Computed values

Crystal; Symmetry; Case; Theory; Remark; Result
PtAuGa2 intermetallic; P-3m1; -; PBEsol; -; "second-order elastic constant C33 307.5 GPa; second-order elastic constant C44 47.84 GPa; ν (Hill average) 0.415"
Y3IrNi2Al3; P-62m; -; HSE06; -; computed band gap 0.00 eV
indium aluminum arsenide (In5AlAs6); P-1; -; PBEsol; -; density of states within about 0.4 eV of the Fermi energy 0.485 states/eV per atom
CaAg2In5 intermetallic; Immm; copper incorporated on the silver sublattice, 1 in 6; HSE06; -; ΔE_sub 0.04 eV
Zr4Sn2CN; P-3m1; (11-20) facet, 8.3 Å film; HSE06; -; computed band gap 0.00 eV
palladium gold tin antimonide (PdAuSn6Sb2); C2; (100) facet, 5.8 Å film; LDA; doubtful: it includes the strain energy of another functional's geometry; surface formation energy 0.46 J/m2
SrInClBr2; P21/m; (010) facet, 9.4 Å film; PET-OMAD-S (machine-learned potential); -; surface formation energy 0.20 J/m2
SrAg2InGa intermetallic; Imm2; -; vdW-DF-C09; -; density of states within about 0.2 eV of the Fermi energy 0.469 states/eV per atom